Simulation summary

We ran DFT-r2SCAN on SrLuCuS3 (Cmcm) and found that its shear modulus is 25 GPa and its Young's modulus of elasticity is 65 GPa. We ran DFT-r2SCAN on GeO2 (Pbcn) and found that its shear modulus is 153 GPa and its Young's modulus of elasticity is 380 GPa. Experimentally, GeO2 (amorphous, vitreous) has a shear modulus of 18.1 GPa (298 K) and a Young's modulus of 43.3 GPa (298 K). We ran DFT-r2SCAN on FeMnYSi2 (I-4m2) and found that its shear modulus is 82 GPa and its Young's modulus of elasticity is 196 GPa. When BeHgTe2 (P-4m2) is calculated with r2SCAN+rVV10, the shear modulus is 22 GPa and the Young's modulus of elasticity is 58 GPa. We ran DFT-PBEsol on RuSr5O8 (Pbam) and found that its shear modulus is 44 GPa and its Young's modulus of elasticity is 114 GPa. When ScPt7 (Fm-3m) is calculated with DFT-r2SCAN, the shear modulus is 71 GPa and the Young's modulus of elasticity is 195 GPa. When Co9Ni5Y26Si13I25 (R3) is calculated with DFT-r2SCAN, the shear modulus is 13 GPa and the Young's modulus of elasticity is 32 GPa. We ran DFT-r2SCAN on TiTaW6Hg (P4/nmm) and found that its shear modulus is 98 GPa and its Young's modulus of elasticity is 253 GPa. When Al4Au8Ca (I4/mmm) is calculated with DFT-r2SCAN, the shear modulus is 30 GPa and the Young's modulus of elasticity is 83 GPa. We ran DFT-r2SCAN on Nd3NS3 (Pnma) and found that its shear modulus is 32 GPa and its Young's modulus of elasticity is 83 GPa. We ran DFT-r2SCAN on ordered Na1.5Li0.5Mo3Se4 (R-3) and found that its shear modulus is 28 GPa and its Young's modulus of elasticity is 70 GPa. When CuBiPbO2Se (P4/nmm) is calculated with r2SCAN+rVV10, the shear modulus is 29 GPa and the Young's modulus of elasticity is 72 GPa. When ScLaGe (I4/mmm) is calculated with DFT-PBEsol, the shear modulus is 24 GPa and the Young's modulus of elasticity is 64 GPa. We ran DFT-PBEsol on Au4Pt5Pd3 (P-1) and found that its shear modulus is 52 GPa and its Young's modulus of elasticity is 145 GPa. We ran DFT-r2SCAN on BiNaO3 (R3c) and found that its shear modulus is 63 GPa and its Young's modulus of elasticity is 159 GPa. We ran DFT-r2SCAN on FeCr12Si26 (I4/m) and found that its shear modulus is 177 GPa and its Young's modulus of elasticity is 414 GPa. When CdLaAsSe (Pmmn) is calculated with r2SCAN+rVV10, the shear modulus is 30 GPa and the Young's modulus of elasticity is 78 GPa. When Co14La2B (P42/mnm) is calculated with DFT-r2SCAN, the shear modulus is 54 GPa and the Young's modulus of elasticity is 143 GPa. We ran DFT-r2SCAN on AuPd4LaSi (P4/mmm) and found that its shear modulus is 25 GPa and its Young's modulus of elasticity is 71 GPa. When SnMgAg2S4 (I-4) is calculated with r2SCAN+rVV10, the shear modulus is 13 GPa and the Young's modulus of elasticity is 37 GPa. When TiReB3 (Cmcm) is calculated with DFT-PBEsol, the shear modulus is 205 GPa and the Young's modulus of elasticity is 506 GPa. We ran DFT-r2SCAN on Co3Be2Si (P-3m1) and found that its shear modulus is 162 GPa and its Young's modulus of elasticity is 396 GPa. When Th2AlC (P63/mmc) is calculated with DFT-r2SCAN, the shear modulus is 31 GPa and the Young's modulus of elasticity is 82 GPa. When TmLaP2S2 (Pnma) is calculated with r2SCAN+rVV10, the shear modulus is 52 GPa and the Young's modulus of elasticity is 129 GPa.